r²SCAN run on TaWN2 (tantalum tungsten nitride) (space group Pmmn) finished: shear elastic modulus = 251 GPa, Young's modulus E = 611 GPa
GGA-PBE run on Ta-Ni compound TaNi8 (space group I4/mmm) finished: shear elastic modulus = 86 GPa, Young's modulus E = 227 GPa
r²SCAN run on Cr3CN (space group Cmcm), without spin polarization finished: shear elastic modulus = 133 GPa, Young's modulus E = 352 GPa
r²SCAN run on MnSiB (space group Cmcm), without spin polarization finished: shear elastic modulus = 73 GPa, Young's modulus E = 198 GPa
r²SCAN run on Zr2CS MAX phase finished: shear elastic modulus = 123 GPa, Young's modulus E = 298 GPa
r²SCAN run on Cr-Ga compound Cr2Ga3 (space group P4/m) finished: shear elastic modulus = 48 GPa, Young's modulus E = 120 GPa
r²SCAN run on Ti-Ta-Ni compound TiTaNi6 (space group P-6m2) finished: shear elastic modulus = 97 GPa, Young's modulus E = 256 GPa
r²SCAN run on Eu-Ir-Cu compound Eu2IrCu3 (space group R-3m) finished: shear elastic modulus = 36 GPa, Young's modulus E = 96 GPa
GGA-PBE run on TbCrB4 (terbium chromium boride) (space group Cmmm) finished: shear elastic modulus = 202.9 GPa, Young's modulus E = 460 GPa
r2SCAN+rVV10 run on Ag2HgSnS4 (silver mercury tin sulfide) (space group P-42c) finished: shear elastic modulus = 12 GPa, Young's modulus E = 33 GPa
r2SCAN+rVV10 run on LiGa2BrCl6 (space group Cc) finished: shear elastic modulus = 6.9 GPa, Young's modulus E = 17 GPa
GGA-PBE run on Er2Ir3Si5 (space group Ibam) finished: shear elastic modulus = 62 GPa, Young's modulus E = 166 GPa
r²SCAN run on Na2Mg(CO3)2 (space group R-3) finished: shear elastic modulus = 41 GPa, Young's modulus E = 105 GPa
r²SCAN run on Pt-Zr-Al compound Pt2ZrAl (space group P6_3/mmc) finished: shear elastic modulus = 72 GPa, Young's modulus E = 191 GPa
GGA-PBE run on B4C (space group Cm) finished: shear elastic modulus = 199 GPa, Young's modulus E = 466 GPa [experiment: B4C (R-3m): shear modulus 182 GPa (300 K); B4C (rhombohedral, R-3m): Young's modulus 450 GPa (293 K)]
r²SCAN run on Li2TiO3 (space group Imm2) finished: shear elastic modulus = 87.5 GPa, Young's modulus E = 210 GPa